Calculated properties

the bimolecular oxidative-addition reaction between Ru(PF$_3$)$_4$(g) and H$_2$(g) producing RuH$_2$(PF$_3$)$_4$(g) was studied in ωB97X-D3(BJ), where its reaction entropy at 298 K and 1 bar equals -126.7 J/(mol K) and its zero-point contribution to the reaction enthalpy equals 15.7 kJ/mol. Within ωB97X-D3(BJ), the gas-phase reaction MoO2(acac)2 + C6H5OH → MoO2(OC6H5)(acac) + Hacac (second reactant: a molecular model of a phenolic hydroxyl; surface modeled: an oxidised carbon mask, or a resist; Hacac: acetylacetone (enol), acac: acetylacetonate) is found to have a reaction entropy at 298 K and 1 bar of 16.2 J/(mol K) and a zero-point contribution to the reaction enthalpy of 0.2 kJ/mol. Within ωB97X-D3(BJ), the gas-phase ligand exchange PtH2F4 + SiH4 → PtH3F3 + SiH3F (remark: a species has a lower, rearranged form) is found to have a reaction entropy at 298 K and 1 bar of 26.2 J/(mol K) and a zero-point contribution to the reaction enthalpy of 0.0 kJ/mol. the gas-phase protolysis Ru(Me-amd)2(CO)2 + HN(CH3)2 → Ru(N(CH3)2)(Me-amd)(CO)2 + HMe-amd (HMe-amd: N,N'-dimethylacetamidine, Me-amd: N,N'-dimethylacetamidinate) was studied in ωB97X-D3(BJ) (ωB97X-V for some structures), where its reaction entropy at 298 K and 1 bar equals 18.1 J/(mol K) and its zero-point contribution to the reaction enthalpy equals 0.2 kJ/mol. Within ωB97X-D3(BJ), the gas-phase abstraction Rh(MeCp)(chd) + Br → Rh(cyclo[C(CH2)CHCHCHCH])(chd) + HBr (chd: 1,3-cyclohexadiene) is found to have a reaction entropy at 298 K and 1 bar of 25.8 J/(mol K) and a zero-point contribution to the reaction enthalpy of -20.3 kJ/mol. ZrHF$_3$ + AlH$_3$ → ZrH$_2$F$_2$ + AlH$_2$F (gas-phase ligand exchange) was studied in ωB97X-D3(BJ), where its reaction entropy at 298 K and 1 bar equals 14.4 J/(mol K) and its zero-point contribution to the reaction enthalpy equals 1.4 kJ/mol. SiF$_3$CH$_3$ + Al(CH$_3$)$_3$ → SiF$_2$(CH$_3$)$_2$ + Al(CH$_3$)$_2$F (gas-phase ligand exchange) was studied in ωB97X-D3(BJ), where its reaction entropy at 298 K and 1 bar equals 9.6 J/(mol K) and its zero-point contribution to the reaction enthalpy equals 2.9 kJ/mol. the gas-phase abstraction MoH2(EtCp)2 + O → MoH(EtCp)2 + OH was studied in ωB97X-D3(BJ), where its reaction entropy at 298 K and 1 bar equals 25.2 J/(mol K) and its zero-point contribution to the reaction enthalpy equals -3.2 kJ/mol. Within ωB97X-D3(BJ), the gas-phase protolysis Ru(Me-amd)2(CO)2 + N2H4 → Ru(Me-amd)(NH2NH)(CO)2 + HMe-amd (HMe-amd: N,N'-dimethylacetamidine, Me-amd: N,N'-dimethylacetamidinate) is found to have a reaction entropy at 298 K and 1 bar of 17.4 J/(mol K) and a zero-point contribution to the reaction enthalpy of 4.2 kJ/mol. Within ωB97X-D3(BJ), the gas-phase insertion SiH3N(CH3)2 + SiHCl → CH3N(CH3)SiH2SiH2Cl is found to have a reaction entropy at 298 K and 1 bar of -163.2 J/(mol K) and a zero-point contribution to the reaction enthalpy of 10.1 kJ/mol. the gas-phase protolysis Pt(CH3)3Cp + CH3C(O)OH → Pt(CH3C(O)O)(CH3)2Cp + CH4 was studied in ωB97X-D3(BJ), where its reaction entropy at 298 K and 1 bar equals -43.9 J/(mol K) and its zero-point contribution to the reaction enthalpy equals -4.4 kJ/mol. the gas-phase ligand exchange Rh(hfac)(CO)2 + Si2H6 → RhH(CO)2 + CF3C(O)CHC(CF3)OSiH2SiH3 (hfac: hexafluoroacetylacetonate) was studied in ωB97X-D3(BJ), where its reaction entropy at 298 K and 1 bar equals 50.0 J/(mol K) and its zero-point contribution to the reaction enthalpy equals -2.4 kJ/mol.